First-principles data

Compound, System, Theory, Remark, Work function of the uncoated surface [eV]
bare Al(111), "ordered monolayer of the thiol C6H6S (R-SH → RS* + ½ H2, R = phenyl), 4.15 molecules per nm², 2 per cell", r2SCAN+rVV10 on rev-vdW-DF2 geometries, not checked against measurements, 4.15
clean iridium (111) surface, "ordered monolayer of the phosphonic acid C18H39O3P (R-PO(OH)2 → RPO3H* + ½ H2, R = octadecyl), coverage 5.24 molecules nm⁻², 1 per surface cell", optB88-vdW on rev-vdW-DF2 geometries, not checked against measurements; noisy by about 0.05 eV, 5.77
pristine (110) face of NiAl, "ordered monolayer of the alkyne C8H6 (R-C≡CH → RCC* + ½ H2, R = phenyl), coverage 3.46 molecules nm⁻², 2 per surface cell", optB88-vdW on rev-vdW-DF2 geometries, not checked against measurements; noisy by about 0.05 eV, 4.89